First-principles data

1. titanium trialuminide (Al3Ti) (I4/mmm, tetragonal), Ni-on-Al substitution (Ni_Al), Al on 2b sites, Al3Ti prototype (D0_22): RPBE (remark: it's magnetic in only some functionals) local magnetic moment of the Ni defect atom along the cell's 0.00 μB